Calculated properties

r2SCAN-D4/SMD//B3LYP-D4 predicts that the wet-etch reaction in which aqueous OH⁻ breaks the Ge-Ge bond of germanium modeled as a GeH2(GeH3)-GeH3 cluster (1 further explicit water, etchant at 1 mol/L, direct path with no adduct) (remark: this method missed its lab check; with so few waters the barrier may be far off; ωB97M-V's barriers for Ge and SiGe are far above those from measured etch rates) has a ΔG‡(25 °C, largest rise from reactants or any earlier minimum) of 74.2 kJ/mol and a log10 of the pseudo-first-order Eyring rate constant per bond in s⁻¹ at 25 °C and 1 mol/L etchant of -0.2.
ωB97M-V/SMD//B3LYP-D4 gives OH⁻-induced Si–Si cleavage of SiH(SiH3)2-SiH3 in water (cluster model for Si) (4 further explicit waters, etchant at 1 mol/L, associative path) (remark: this method missed its lab check) a ΔG‡(25 °C, largest rise from reactants or any earlier minimum) of 57.3 kJ/mol, a log10 of the pseudo-first-order Eyring rate constant per bond in s⁻¹ at 25 °C and 1 mol/L etchant of 2.8 and a per-bond log_10(k_TST/L mol⁻¹ s⁻¹) at 25 °C in the dilute limit of 2.8.
LC-ωPBE-D3(BJ)/SMD//B3LYP-D4 predicts that the breaking of the silicon–silicon bond in SiH3-SiH3 (a molecular model of silicon) by the HF2⁻ ion in water (6 further explicit waters, etchant at 1 mol/L, direct path with no adduct) (remark: this method missed its lab check) has a ΔG‡(25 °C, largest rise from reactants or any earlier minimum) of 112.5 kJ/mol and a log10 of the pseudo-first-order Eyring rate constant per bond in s⁻¹ at 25 °C and 1 mol/L etchant of -6.9.